Bi2Sb2Se3Te3, sheet; HISS; E_vac − E_VBM 5.88 eV
Ge2SnSi2C3 (P1); PBEsol+D3(BJ); theoretical bandgap energy 0.00 eV